Mn2Cu3Al (space group P63/mmc); r2SCAN; formation energy: -0.19 eV/atom